antiperovskite Ca3SnO, -1.5% strain applied along the [111] axis | HSE06 hybrid DFT | calculated band gap 0.4 eV
Nb5TaSn2 in P-4m2 | PET-OMAD-S (machine-learned potential) | elastic constant C44 41.20 GPa | Poisson's ratio (Hill average) 0.351 | longitudinal speed of sound in a polycrystal 4.744 km/s | transverse speed of sound in a polycrystal 2.271 km/s | elastic Debye temperature 289.2 K
CdZn3Hg2S5Se in Cm | HSE06 hybrid DFT (remark: without LO-TO splitting) | highest zone-center phonon 316 cm-1
NiCuAl in Cmcm, (010) biaxial strain, ε = -2.4% | DFT (PBEsol) | volume 11 Å³/atom
ordered Al1.5Ga0.5O3 in Cm | r2SCAN meta-GGA | volume 10 Å³/atom
Mn2GeS4 in I-42m | PBEsol+SOC | largest spin moment on one atom 3.794 μB | largest orbital moment on one atom, in size 0.004 μB [measured: Mn2GeS4 (orthorhombic, Pnma): ordered moment 4.7 μB (for Mn, 4.2 K)]
In2GaAsP2 in Imm2 | DFT-LDA | formation energy -0.3 eV/atom
Nb6RhAu in Pm-3 | r2SCAN meta-GGA | density 10.23 g/cm³ | mean distance to the nearest neighbour 2.631 Å | lattice constant a 5.181 Å | mean distance from the Rh site to its 12 nearest neighbours 2.886 Å